Simulation summary

Q: What does GGA-PBEsol give for the gadolinium platinum germanide GdPt<sub>3</sub>Ge (space group P4mm)?
A: The wavenumber of the lowest-lying optical phonon at the Brillouin zone centre (negative if imaginary) is 64.49 cm^-1.

Task: estimate the PET-OMat-S (machine-learned potential) result for SnHg5S3TeSe2 (space group Cm).
Answer: wavenumber of the lowest-lying optical phonon at the Brillouin zone centre (negative if imaginary) -93.17 cm^-1

Q: What does GGA-PBEsol give for the Mn-Ni-Cu compound MnNi<sub>6</sub>Cu (space group P4/mmm)?
A: The wavenumber of the lowest-lying optical phonon at the Brillouin zone centre (negative if imaginary) is 154.7 cm^-1.

Task: estimate the SevenNet-l3i5 (machine-learned potential) result for Pb4CaTe5 (space group R-3m).
Answer: wavenumber of the lowest-lying optical phonon at the Brillouin zone centre (negative if imaginary) 27.57 cm^-1

Task: estimate the vdW-DF result for CH4 (space group I-43m).
Answer: wavenumber of the lowest-lying optical phonon at the Brillouin zone centre (negative if imaginary) 165.2 cm^-1

Task: estimate the Tersoff (force field) result for ordered Si<sub>0.5</sub>Ge<sub>0.5</sub> (space group P-6m2) ((10-10) plane strained biaxially by -0.75%).
Answer: wavenumber of the lowest-lying optical phonon at the Brillouin zone centre (negative if imaginary) 83.71 cm^-1

Q: What does vdW-DF-C09 give for C<sub>2</sub>H<sub>3</sub>P (space group Cmc2<sub>1</sub>) (external pressure of 3 GPa)?
A: The wavenumber of the lowest-lying optical phonon at the Brillouin zone centre (negative if imaginary) is 103.1 cm^-1.

Task: estimate the MACE-MPA-0 (machine-learned potential) result for the zirconium tantalum germanide Zr<sub>2</sub>TaGe<sub>6</sub> (space group C222).
Answer: wavenumber of the lowest-lying optical phonon at the Brillouin zone centre (negative if imaginary) 96.66 cm^-1

Q: What does GGA-PBEsol give for the Ni-Co-Cu-In compound Ni<sub>2</sub>CoCuIn<sub>8</sub> (space group P422)?
A: The wavenumber of the lowest-lying optical phonon at the Brillouin zone centre (negative if imaginary) is 58.80 cm^-1.

Task: estimate the GGA-PBEsol result for AuO<sub>2</sub>SeTl<sub>5</sub> (space group P4/mmm).
Answer: wavenumber of the lowest-lying optical phonon at the Brillouin zone centre (negative if imaginary) -107.4 cm^-1

Task: estimate the GGA-PBEsol result for BiCaFSe<sub>2</sub> (space group P4/nmm).
Answer: wavenumber of the lowest-lying optical phonon at the Brillouin zone centre (negative if imaginary) 26.77 cm^-1, onset of the high-absorption region (α ≥ 10/μm) 0.988 eV, reflectivity at 589 nm 46.48 %, real refractive index (589 nm) 2.789, k (589 nm) 2.547 and real refractive index (193 nm) 1.317

Q: What does HSE06+D3(BJ) give for C<sub>6</sub>H<sub>16</sub>Cu<sub>2</sub>N<sub>2</sub>O<sub>12</sub> (space group P-1)?
A: The wavenumber of the lowest-lying optical phonon at the Brillouin zone centre (negative if imaginary) is 56.11 cm^-1.

Task: estimate the EAM (force field) result for the Fe-Pd compound Fe<sub>4</sub>Pd<sub>3</sub> (space group I4/mmm).
Answer: wavenumber of the lowest-lying optical phonon at the Brillouin zone centre (negative if imaginary) 77.52 cm^-1

Task: estimate the GGA-PBEsol result for the potassium lead hafnium selenide K<sub>2</sub>PbHfSe<sub>4</sub> (space group P2/m).
Answer: wavenumber of the lowest-lying optical phonon at the Brillouin zone centre (negative if imaginary) 42.02 cm^-1

Task: estimate the MACE-MPA-0 (machine-learned potential) result for ordered Ga<sub>0.375</sub>Al<sub>0.625</sub>P<sub>0.125</sub>As<sub>0.875</sub> (space group Pm).
Answer: wavenumber of the lowest-lying optical phonon at the Brillouin zone centre (negative if imaginary) 56.10 cm^-1

Task: estimate the GGA-PBEsol result for the Ca-Cd compound Ca<sub>5</sub>Cd (space group C2/m).
Answer: wavenumber of the lowest-lying optical phonon at the Brillouin zone centre (negative if imaginary) 45.42 cm^-1

Task: estimate the GGA-PBEsol result for the Mg-Ga compound MgGa<sub>3</sub> (space group Pm-3m).
Answer: wavenumber of the lowest-lying optical phonon at the Brillouin zone centre (negative if imaginary) 94.53 cm^-1

Q: What does PET-OMat-S (machine-learned potential) give for KLiNaNiO<sub>2</sub> (space group I-4m2)?
A: The wavenumber of the lowest-lying optical phonon at the Brillouin zone centre (negative if imaginary) is -146.2 cm^-1.

Q: What does GGA-PBEsol give for the Ag-Au-In-Bi compound AgAu<sub>2</sub>InBi<sub>2</sub> (space group P-4m2)?
A: The wavenumber of the lowest-lying optical phonon at the Brillouin zone centre (negative if imaginary) is 29.07 cm^-1.

Task: estimate the PET-OMAD-S (machine-learned potential) result for BeBiPSn (space group Cc).
Answer: wavenumber of the lowest-lying optical phonon at the Brillouin zone centre (negative if imaginary) 52.37 cm^-1

Q: What does PET-OMat-S (machine-learned potential) give for the tungsten ruthenium nickel germanide WRuNi<sub>2</sub>Ge<sub>2</sub> (space group P4mm)?
A: The wavenumber of the lowest-lying optical phonon at the Brillouin zone centre (negative if imaginary) is 99.04 cm^-1.

Task: estimate the HSE06 result for the niobium carbide Nb<sub>3</sub>C<sub>2</sub> (space group P4/mbm).
Answer: wavenumber of the lowest-lying optical phonon at the Brillouin zone centre (negative if imaginary) 109.5 cm^-1

Task: estimate the HSE06 result for the Ag-In-Sn compound Ag<sub>3</sub>In<sub>2</sub>Sn<sub>3</sub> (space group R-3m) (remark: doubtful: it relaxed to a cell whose proportions differ from the given one's by over 8%).
Answer: wavenumber of the lowest-lying optical phonon at the Brillouin zone centre (negative if imaginary) -32.92 cm^-1

Q: What does MACE-MPA-0 (machine-learned potential) give for the magnesium cadmium cobalt oxide Mg<sub>2</sub>CdCo<sub>4</sub>O<sub>7</sub> (space group R3m)?
A: The wavenumber of the lowest-lying optical phonon at the Brillouin zone centre (negative if imaginary) is 39.51 cm^-1.